Crystal	Symmetry	System	Theory	Closest F-B contact [Å]	Closest F-Ti contact [Å]	Distance between the F atom and the closest B site of the perfect lattice [Å]	Jump length λ of the fluorine atom [Å]
TiB2	P6/mmm, hexagonal	fluorine hopping between interstitial positions, at the highest saddle for diffusion within the (001) plane, F next to 2 B and 2 Ti	r2SCAN meta-GGA	1.69	1.90	1.39	1.75